First-principles data

[ωB97X-D3(BJ)] gaseous CaH2⁺, doublet, rearranged, cation of: calcium dihydride: Ca partial atomic charge (Hirshfeld) = 0.90 e, Hirshfeld charge on each H atom = 0.05 e, Hirshfeld spin density on Ca = 0.97, per-atom H Hirshfeld spin population = 0.01